According to r2SCAN on r2SCAN+rVV10 geometries, a surface Ge atom (bonded to 3 Ge, and to C of the adsorbate; 0.5 Å below the adsorbate-free surface's top heavy atom; one of 2 alike) beside intact adsorbed thiophene on clean Ge(100)-p(2×2) surface with asymmetric dimers (adsorbate coverage of 0.78 per nm²) has a Bader charge of Ge (ground state) of 0.29 e, a Bader charge of Ge (with the core hole, counting its charge) of -0.03 e and a range of the initial-state Ge 3d5/2 shifts over the like atoms (highest less lowest) of 0.17 eV.